Q: What does DFT-PBEsol give for D03 TaW<sub>3</sub>?
A: The near-Fermi-level density of states (DOS, window half-width ≈ 0.2 eV) is 0.381 states/eV per atom and the Fermi-surface average of v<sub>F</sub> is 7.951 10⁵ m/s.

Q: What does DFT-PBEsol give for the TaGe<sub>2</sub>Sb (11-20) surface (R3m) (5.5 Å thin film)?
A: The near-Fermi-level density of states (DOS, window half-width ≈ 0.2 eV) is 0.573 states/eV per atom.

Task: estimate the DFT-PBE result for the InSb (100) surface (Imm2) (8.4 Å thin film) (remark: doubtful).
Answer: near-Fermi-level density of states (DOS, window half-width ≈ 0.2 eV) 0.496 states/eV per atom

Task: estimate the DFT-PBE result for AlCu (R-3m).
Answer: near-Fermi-level density of states (DOS, window half-width ≈ 0.2 eV) 0.311 states/eV per atom and Fermi-surface average of v<sub>F</sub> 9.534 10⁵ m/s

Task: estimate the DFT-PBE result for the Mo<sub>2</sub>Re (001) surface (Fmmm) (19.9 Å thin film).
Answer: near-Fermi-level density of states (DOS, window half-width ≈ 0.2 eV) 1.006 states/eV per atom

Q: What does DFT-PBE give for rock-salt LaSb?
A: The near-Fermi-level density of states (DOS, window half-width ≈ 0.2 eV) is 0.144 states/eV per atom and the Fermi-surface average of v<sub>F</sub> is 6.076 10⁵ m/s.

Q: What does DFT (LDA) give for the MnCrGa<sub>2</sub> (110) surface (Fm-3m) (6.2 Å thin film)?
A: The near-Fermi-level density of states (DOS, window half-width ≈ 0.2 eV) is 0.872 states/eV per atom, the electron spin polarization in an energy window around E<sub>F</sub> is -9.63 % and the maximum local spin moment is 2.508 Bohr magnetons.

Q: What does WC give for a (111) film of MnNi3 (about 8 Å thick, with Pt for the outermost Ni)?
A: The near-Fermi-level density of states (DOS, window half-width ≈ 0.2 eV) is 2.151 states/eV per atom.

Q: What does optB88-vdW give for a (001) thin film of NiSi (≈9 Å thick, Ni → Pt substitution at the outermost Ni sites)?
A: The near-Fermi-level density of states (DOS, window half-width ≈ 0.2 eV) is 0.326 states/eV per atom.

Q: What does DFT-PBEsol give for a (110) thin film of AuPt (≈8 Å thick, Au → Li substitution at the outermost Au sites)?
A: The near-Fermi-level density of states (DOS, window half-width ≈ 0.2 eV) is 0.534 states/eV per atom.

Task: estimate the PW91+SOC result for a (10-10) thin film of Zn (≈11 Å thick, Zn → Pb substitution at the outermost Zn sites).
Answer: near-Fermi-level density of states (DOS, window half-width ≈ 0.2 eV) 0.312 states/eV per atom

Q: What does DFT-PBEsol give for the Ti<sub>2</sub>GeSi<sub>3</sub> (100) surface (C2) (8.4 Å thin film)?
A: The near-Fermi-level density of states (DOS, window half-width ≈ 0.2 eV) is 0.481 states/eV per atom.

Task: estimate the vdW-DF-cx result for a (100) film of WO2 (about 10 Å thick).
Answer: near-Fermi-level density of states (DOS, window half-width ≈ 0.2 eV) 0.376 states/eV per atom

Task: estimate the PBE+D3(BJ) result for 1T-IrTe<sub>2</sub>.
Answer: near-Fermi-level density of states (DOS, window half-width ≈ 0.2 eV) 0.569 states/eV per atom and Fermi-surface average of v<sub>F</sub> 6.056 10⁵ m/s

Task: estimate the revPBE result for the NbC (110) surface (F-43m) (3.4 Å thin film).
Answer: near-Fermi-level density of states (DOS, window half-width ≈ 0.2 eV) 1.007 states/eV per atom

Task: estimate the PBE+D3(BJ) result for a sheet of TiSSe (P3m1) (1 layer).
Answer: near-Fermi-level density of states (DOS, window half-width ≈ 0.2 eV) 0.263 states/eV per atom

Q: What does PW91 give for W<sub>3</sub>Mo<sub>2</sub> (Fmmm)?
A: The near-Fermi-level density of states (DOS, window half-width ≈ 0.2 eV) is 0.524 states/eV per atom.

Q: What does DFT-r2SCAN give for Ga<sub>2</sub>NP (P3m1)?
A: The near-Fermi-level density of states (DOS, window half-width ≈ 0.2 eV) is 0.064 states/eV per atom.

Q: What does DFT-PBE give for the AgIn (11-20) surface (P3m1) (9.8 Å thin film)?
A: The near-Fermi-level density of states (DOS, window half-width ≈ 0.2 eV) is 0.325 states/eV per atom.

Q: What does DFT (LDA) give for MnP-type PtGe (Pnma)?
A: The near-Fermi-level density of states (DOS, window half-width ≈ 0.2 eV) is 0.259 states/eV per atom.

Q: What does RPBE give for the GeSiCSn (11-20) surface (P3m1) (5.6 Å thin film)?
A: The near-Fermi-level density of states (DOS, window half-width ≈ 0.2 eV) is 0.288 states/eV per atom.

Task: estimate the DFT-PBEsol result for NbSTe (R3m).
Answer: near-Fermi-level density of states (DOS, window half-width ≈ 0.2 eV) 1.043 states/eV per atom and Fermi-surface average of v<sub>F</sub> 2.118 10⁵ m/s

Q: What does DFT-PBEsol give for the V<sub>2</sub>C (10-10) surface (P-3m1) (7.5 Å thin film)?
A: The near-Fermi-level density of states (DOS, window half-width ≈ 0.2 eV) is 1.026 states/eV per atom.

Q: What does DFT-r2SCAN give for a (101) thin film of Th<sub>2</sub>Al (≈9 Å thick, Al → Ga substitution at the outermost Al sites)?
A: The near-Fermi-level density of states (DOS, window half-width ≈ 0.2 eV) is 1.067 states/eV per atom.